When filled skutterudite BaOs₄Sb₁₂ is calculated with DFT-r2SCAN, the net magnetization is 0.00 Bohr magnetons per atom.
We ran Boltzmann equation in r2SCAN+rVV10 on CdBeSe₂ (space group Pna2₁) and found that its wave-like tunneling fraction of the lattice thermal conductivity at room temperature from r2SCAN with van der Waals corrections is 1.79 %, its κph anisotropy ratio (max/min, 300 K, r2SCAN-BTE) is 1.19, its lattice contribution to the thermal conductivity along the least conducting axis at room temperature, calculated by solving the BTE with the r²SCAN functional is 5.97 W/(m K), its r2SCAN+vdW average phonon linewidth-to-frequency ratio at room temperature is 0.9 % and its average κL at room temperature (BTE, r2SCAN) is 6.55 W/(m K).